When Co(CH3NC(CH3)NCH2)(Me-amd) adsorbed on Al/Co-terminated CoAl(110) (Me-amd: N,N'-dimethylacetamidinate) is calculated with rev-vdW-DF2, the shortest bond from adsorbate Co to surface Co is 2.26 Å, the shortest bond from adsorbate Co to surface Al is 2.61 Å, the shortest bond from adsorbate C to surface Co is 2.05 Å, the shortest bond from adsorbate C to surface Al is 2.43 Å, the shortest bond from adsorbate H to surface Co is 1.65 Å and the shortest bond from adsorbate N to surface Al is 2.00 Å.